We ran r2SCAN with HSE06 band edges on Mo_i in Dy2O3 (dysprosium oxide) (Ia-3, no. 206) (remark: a lower state may be missing; a further charge may be stable) and found that its highest stable charge state is 6 e and its q_min (lowest stable charge state) is 0.00 e.
When Mo(CO)6 adsorbed on a full inhibitor layer of ethanethiol (bound by EtSH → C2H5S* + ½ H2; 6.1 per nm²), less one molecule per cell, on W(110) (clean surface) (1.48 nm² supercell, gas pressure 10 Pa) is calculated with transition-state theory on r2SCAN+rVV10 (remark: not checked against measurements; with estimated vibrations), the log10 of the equilibrium site occupancy (fraction of sites) by the intact molecule at 250 °C, neglecting reactions is -8.7.
We ran DD-r2SCAN on Ge_i in silicon-I (overall spin moment 1 μB when the defect charge is +1, 0 μB when it is 0, metastable arrangement when it is 0) (remark: one charge is never the lowest (negative U); from an extrapolated curve; such values missed their lab check) and found that its Franck–Condon relaxation energy in charge state 0 after a vertical transition from charge state +1 is 0.22 eV.
We ran PBEsol + Boltzmann transport with a constant mean free path on La11Ni4In9 (Cmmm) (r2SCAN structure, axes c < a < b) (remark: the same calculation in r2SCAN missed its lab check; the mean Hall coefficient's sign depends on the scattering that is assumed; may not be converged; so anisotropic that a polycrystal's value can lie far from the mean) and found that its ordinary Hall effect (OHE) coefficient in a weak a-axis magnetic field at 295 K (negative for electrons) is -0.143 ×10⁻¹⁰ m³/C, its ordinary Hall coefficient for B ∥ b and ωcτ ≪ 1 at 295 K (RH < 0 for electrons) is 1.10 ×10⁻¹⁰ m³/C, its normal Hall coefficient at 295 K in a weak magnetic field parallel to c (negative for n-type conduction) is 10.3 ×10⁻¹⁰ m³/C and its low-field ordinary Hall constant at 295 K, averaged over field directions (positive if hole-like) is 3.75 ×10⁻¹⁰ m³/C.